Calculated properties

| crystal | symmetry | case | functional | remark | E_form [eV] |
|---|---|---|---|---|---|
| La2Y2Sn2O | I4/mmm | neutral Sn vacancy, 35-atom cell, from the pure elements | vdW-DF-C09 | doubtful: it includes the strain energy of another functional's geometry | 3.83 |
| CaPd₄Au₈ | C2/m | neutral Ca antisite on the Pd site, 26-atom supercell, referenced to the pure elements | BLYP | doubtful: it includes the strain energy of another functional's geometry | -0.42 |